Simulation summary

| Compound | System | Method | ⟨d(Si–Ga)⟩ (defect Si, 4 neighbors, 64-site cell, 1 k-point) [Å] |
|---|---|---|---|
| GaAs (gallium arsenide) | Se_{As}-Si_{As} complex, q = 0, point group Cs | PBEsol at r²SCAN's lattice | 2.370 |